DFT results

Calculations on adsorbed Hf(HCl)NCl₃ on Hf/N-terminated HfN(100) with rev-vdW-DF2 (remark: the program warned about an electronic state) yield an internal Hf-N bond length of the adsorbate of 1.89 Å.